formula; system; theory; remark; length of the O–Ru bond [Å]; height relative to the topmost heavy atom of the surface before adsorption [Å]
clean GaAs(110) surface; O atom (bonded to Ru) of intact adsorbed RuO4, coverage 0.74 per nm²; r2SCAN+rVV10; "partly dissociated, with a bond stretched by over 18%; a bond of the surface opens"; 1.65; 2.8